First-principles data

When NaCaLa(O₂)F₄ (Cm, #8) is calculated with PBEsol, the volume is 14.8 Å³ per atom.